Calculated properties

monoclinic zirconia, pair made of a nitrogen dopant on an oxygen site and a calcium dopant on a zirconium site, charge +3, on the O site with 3 Zr at 2.05 to 2.16 Å, atom: Ca with 6 O at 2.15 to 2.35 Å, part of the defect; r²SCAN ΔSCF (remark: such values missed their lab check, which had only other elements); Ca 2p core-level binding energy shift relative to substitutional Ca on the Zr site in charge state -2: 1.33 eV; Ca 2p initial-state CLS vs. Ca_Zr (q = -2): 1.34 eV; final-state component of the Ca 2p CLS (vs. Ca_Zr with q = -2): -0.01 eV
monoclinic HfO2 (P21/c), Ca on Hf's site next to N on O's site, charge +3, on the O site with 3 Hf at 2.04 to 2.14 Å, atom: Ca with 6 O at 2.17 to 2.43 Å, part of the defect; HSE06 ΔSCF on r²SCAN geometries (remark: such values missed their lab check, which had only other elements); Ca 2p core-level binding energy shift relative to substitutional Ca on the Hf site in charge state -2: 1.89 eV